Calculated properties

1. Mg3ZnS4(110) surface in P4/mmm, tetragonal, 5.1 Å film: LDA IP 5.68 eV
2. YSc2In2N5 in R-3m, rhombohedral, C substitutional on N (C_N) (next to 3 Sc and 3 Y), 6.67% C: PBEsol calculated largest eigenvalue gap in the neighborhood of the Fermi level 0.412 eV, calculated energy gap between occupied and unoccupied states 0.000 eV